Computed values

crystal & space group & system & theory & remark & result \\
\hline
Sc2Hf3N4 & P-3m1 & Pb substituting for Hf (3-fold site), 1 in 12 & hybrid DFT (HSE06) & - & substitution energy 3.3 eV \\
AuAg3In & R3m & - & DFT (LDA) & doubtful: it includes the strain energy of another functional's geometry & energy of formation 0.0 eV per atom \\